Simulation summary

- Ta4CoFe3 (P4/mmm): PET-OMat-S (machine-learned potential) energy of formation -0.2 eV/atom
- LiPtSn (#216): SCAN+rVV10 energy of formation -0.7 eV/atom
- Sr2Au2TiSe5 (C2/m): SevenNet-l3i5 (machine-learned potential) energy of formation -1.1 eV/atom
- PdS (P63/mmc): GGA-PBEsol energy of formation -0.3 eV/atom; vs expt.: PdS (P42/m): formation enthalpy = -75 kJ/mol